According to r2SCAN, Cd₄Al₆O₁₃ (R3̄, #148) has a bulk modulus B_0 of 125 GPa.
At the r2SCAN level, Ba₃Nb₂VO₉ (P3̄m1, #164) shows a bulk modulus B_0 of 151 GPa.
According to r2SCAN, La2GaAl3 (Fmmm) has a bulk modulus B_0 of 66 GPa.
According to r2SCAN, MnFeSi₂N₄ (Pc, #7) has a bulk modulus B_0 of 199 GPa.
At the r2SCAN level, CoPt₂ (P3̄m1, #164) shows a bulk modulus B_0 of 234 GPa.
At the PBEsol level, Li₇RuBi (P3m1, #156) shows a bulk modulus B_0 of 32 GPa.
At the r2SCAN level, Y2ZnF8 (P21/c) shows a bulk modulus B_0 of 82 GPa.
At the r2SCAN level, dicobalt silicide (Pnma, #62) shows a bulk modulus B_0 of 237 GPa.
At the r2SCAN level, BaSrAlSbO₆ (F4̄3m, #216) shows a bulk modulus B_0 of 171 GPa.
According to r2SCAN, Ni₂SiAs (P2₁/m, #11) has a bulk modulus B_0 of 151 GPa.
At the r²SCAN+U level, CuNiMnO₄ (P4₁22, #91) shows a bulk modulus B_0 of 181 GPa.
According to r2SCAN, YAl2 (I41/amd) has a bulk modulus B_0 of 73 GPa. As measured, YAl2 (Fd-3m) has a bulk modulus of 80 GPa.
According to r2SCAN, scandium oxysulfide (P6₃/mmc, #194) has a bulk modulus B_0 of 151 GPa.
According to r²SCAN+rVV10, SnGeP₄N₈ (Pc, #7) has a bulk modulus B_0 of 101 GPa.
According to r²SCAN+rVV10, Rb₃VSe₄ (Pnma, #62) has a bulk modulus B_0 of 19 GPa.
At the r2SCAN level, LaTiClF6 (P63/mmc) shows a bulk modulus B_0 of 81 GPa.
At the r2SCAN level, Nb₆W₅Pd (P4/mmm, #123) shows a bulk modulus B_0 of 235 GPa.
According to r2SCAN, YNiH₃ (Cmcm, #63) has a bulk modulus B_0 of 105 GPa.
According to r²SCAN+rVV10, Mg2Zn16P6Se9 (F222) has a bulk modulus B_0 of 71 GPa.
At the r2SCAN level, Ni8Ir18Sn (Immm) shows a bulk modulus B_0 of 318 GPa.
According to r2SCAN, Mg₄As₂Te (R3̄m, #166) has a bulk modulus B_0 of 43 GPa.
At the r²SCAN+rVV10 level, Ba₃Sr₃Bi₂N₂ (P6₃/mmc, #194) shows a bulk modulus B_0 of 39 GPa.
At the r2SCAN level, LiSrLaMg₃N₄ (C2/m, #12) shows a bulk modulus B_0 of 108 GPa.
According to r2SCAN, In6Al29P36H3 (P3m1) has a bulk modulus B_0 of 82 GPa.
According to r²SCAN+rVV10, Mg₃GeTe (R3̄m, #166) has a bulk modulus B_0 of 31 GPa.
At the r2SCAN level, CdSb₂O₆ (P321, #150) shows a bulk modulus B_0 of 158 GPa.
At the r2SCAN level, CuIn₂AsS₂ (I4̄m2, #119) shows a bulk modulus B_0 of 67 GPa.
According to r2SCAN, Li2TeO4 (R-3c) has a bulk modulus B_0 of 89 GPa.
According to r²SCAN+rVV10, VS2 (P31m) has a bulk modulus B_0 of 44 GPa.
At the r²SCAN+rVV10 level, Cd₅In₆Al₄S₂₀ (I4̄, #82) shows a bulk modulus B_0 of 39 GPa.
At the r²SCAN+rVV10 level, Ga3AsTe3 (R3m) shows a bulk modulus B_0 of 44 GPa.
According to r2SCAN, palladium dioxide (C2/m, #12) has a bulk modulus B_0 of 93 GPa.